{"formula": "KCoO₂(101̄4) surface", "sg": "R3̄m", "case": "spin-unpolarized", "xc": "r2SCAN+U+rVV10", "specific surface energy [J m⁻²]": 0.88}
{"formula": "Na2CrO3", "sg": "Cc", "xc": "r²SCAN", "formation energy per atom [eV atom⁻¹]": -2.02}
{"formula": "Ti₂₀Ga₇Sn₈", "sg": "Pmma", "xc": "r²SCAN", "remark": "the magnetic order is undecided", "total magnetic moment per atom [μB per atom]": 0.00}
{"formula": "Mg₈Zn₃GaSe₁₂", "sg": "Cm", "xc": "r²SCAN", "compression modulus [GPa]": 49}
{"formula": "Li₃In₄N₄", "sg": "R3m", "xc": "r²SCAN", "shear modulus μ [GPa]": 56, "modulus of elasticity in tension [GPa]": 140}
{"formula": "Y4N2Te3", "sg": "Pnna", "xc": "r²SCAN", "total magnetic moment per atom [μB per atom]": 0.00}
{"formula": "Ag15Ta14O42", "sg": "P-1", "xc": "r²SCAN", "formation energy per atom [eV atom⁻¹]": -2.14}
{"formula": "Mg15Zn4O19", "sg": "R-3", "xc": "HSE", "computed energy band gap [eV]": 5.09}
{"formula": "CdZn₂Sn₃N₆", "sg": "I4̄2d", "xc": "HSE", "computed direct band gap [eV]": 0.98, "computed E_gap with SO coupling [eV]": 0.98}
{"formula": "SnAs", "sg": "P6₃/mmc", "xc": "r2SCAN+rVV10", "total magnetic moment per atom [μB per atom]": 0.00}
{"formula": "βII-Li₂MnSiO₄", "xc": "r2SCAN+U", "shear modulus μ [GPa]": 47, "modulus of elasticity in tension [GPa]": 120}
{"formula": "Ba₂Ir₂Al", "sg": "C2/c", "xc": "r²SCAN", "mean atomic volume [Å³/atom]": 25.1}
{"formula": "Tl₄BrCl₃", "sg": "Im3̄m", "case": "substitutional S on the Cl site", "xc": "the study of a defect (r2SCAN+rVV10, against HSE06's band edges, with one trapped carrier's self-interaction removed)", "ΔEf of the defect at midgap under optimal growth conditions for its formation [eV]": 0.45}
{"formula": "Fe₄Ir₃Al", "sg": "Pmmm", "xc": "r²SCAN", "total magnetic moment per atom [μB per atom]": 1.74}
{"formula": "Ca₃Cd₂As₂Se₂", "sg": "R3̄m", "xc": "DD-RSH-CAM with spin-orbit coupling", "computed energy band gap [eV]": 1.68}
{"formula": "Sr₂SnSe₃", "sg": "C2/c", "xc": "r²SCAN", "r2SCAN electronic dielectric constant": 7.50}